Simulation summary

| Formula | Symmetry | Method | Result |
|---|---|---|---|
| CeGd4P5 | C2/m | hybrid DFT (HSE06) | calculated VBM–CBM gap 0.00 eV |
| AgAl3 | Pmmn | DFT (r2SCAN) | σ_abs/V for a small spherical nanoparticle in water at λ = 400–700 nm 4.8 μm²/μm³; σ_abs/V for a small spherical nanoparticle in water at λ = 700–1350 nm 1.5 μm²/μm³ |